Calculated properties

HSE06 gives amorphous Ge13Si13As7Se67 (remark: a learned potential made the glass) a calculated band gap Eg excluding band-tail states of 2.494 eV.

r2SCAN+rVV10 gives amorphous In₆Ge₂₃Se₇₁ (remark: a learned potential made the glass) a mass density of 4.34 g cm⁻³.

r2SCAN+rVV10 predicts that amorphous Si₂₄B₆₇N₉ (at.%, 2.292 g/cm3) (remark: a learned potential made the glass) has a pressure (p) of -4.9 GPa.

r²SCAN predicts that an interstitial potassium atom (Kᵢ) in amorphous Ga₄₀O₆₀ (at.%) (mean over sites) (remark: the same calculation in HSE06 failed its lab check; a learned potential made the glass; only 1 of 6 sites gave a value) has a donor level (+/0) above Ev of 3.16 eV.

r2SCAN with HSE06's shift gives amorphous Si63Y37 oxide (remark: a learned potential made the glass) a calculated Tauc optical gap of 6.465 eV and a refractive index (633 nm) of 1.667.

r2SCAN+rVV10 gives amorphous Si57Ge20Y13B10 oxide (remark: a learned potential made the glass) a mass density of 3.010 g cm⁻³, an elastic modulus of 67.687 GPa, an average cation coordination number of 4.243, a mean nearest-neighbour bond distance of 1.767 Å and a ΔE_form of -2.770 eV atom⁻¹.

r2SCAN+rVV10 predicts that amorphous 80.8ZnO·15.5WO₃·3.6In₂O₃ (remark: a learned potential made the glass) has a cv (harmonic, 500 K) of 0.488 kJ/(kg K) and a cv (harmonic, 600 K) of 0.502 kJ/(kg K).

r²SCAN predicts that amorphous Si64Sr36 oxide (remark: a learned potential made the glass) has a static relative permittivity of 7.542.

r2SCAN+rVV10 gives amorphous 62.5SiO₂·25Al₂O₃·12.5TiO₂ (remark: a learned potential made the glass; this method failed its lab check; its conductivities tend to be low) a harmonic (Allen-Feldman) thermal conductivity at 600 K of 1.24 W/mK.

r2SCAN+rVV10 predicts that amorphous Ge₃₇As₂₄Sb₈Te₃₁ (remark: a learned potential made the glass) has a mass density of 5.387 g cm⁻³, an elastic modulus of 33.194 GPa, an average coordination number of 3.120, a mean nearest-neighbour bond distance of 2.620 Å and a ΔE_form of 0.086 eV atom⁻¹.

r2SCAN+rVV10 gives amorphous 39.9Al₂O₃·51.7ZnO·8.4SiO₂ (remark: a learned potential made the glass) a cv (harmonic, 500 K) of 0.794 kJ/(kg K) and a cv (harmonic, 600 K) of 0.831 kJ/(kg K).

HSE06 gives silicon-site copper (Cu_{Si}) in amorphous Si₃₆.₃₆N₁₈.₁₈O₄₅.₄₅ (at.%) (mean over sites) (remark: this method failed its lab check in oxides; a learned potential made the glass; HSE06 spreads holes too much in silica; the carrier often lies away from the defect) an acceptor level (0/-) above Ev of 1.17 eV and an acceptor level (0/-) below Ec of 4.28 eV.

r2SCAN+rVV10 gives amorphous Si₂₈C₅₄N₁₈ (at.%, 2.683 g/cm3) (remark: a learned potential made the glass; the alloy has partly unmixed; this method failed its lab check; its conductivities tend to be low) a harmonic (Allen-Feldman) thermal conductivity at 100 K of 0.470 W/mK, a harmonic (Allen-Feldman) thermal conductivity at 150 K of 0.774 W/mK, a harmonic (Allen-Feldman) thermal conductivity at 200 K of 1.01 W/mK, a harmonic (Allen-Feldman) thermal conductivity at 250 K of 1.19 W/mK, a harmonic (Allen-Feldman) thermal conductivity at 400 K of 1.49 W/mK and a harmonic (Allen-Feldman) thermal conductivity at 500 K of 1.59 W/mK.

r²SCAN predicts that amorphous Si₀.₈₆B₀.₀₇Zr₀.₀₇O₀.₃₇₃N₁.₀₆₁ (remark: a learned potential made the glass) has a static relative permittivity of 8.390.

r2SCAN+rVV10 predicts that amorphous Ge₁₄Sb₃₇S₄₉ (remark: a learned potential made the glass) has a site-averaged Ge Born charge of 2.40 e, a site-averaged S Born charge of -2.04 e and a site-averaged Sb Born charge of 1.76 e.

r2SCAN+rVV10 gives amorphous 27.9Al₂O₃·52.9HfO₂·19.1La₂O₃ (remark: a learned potential made the glass) a mass density of 6.45 g cm⁻³.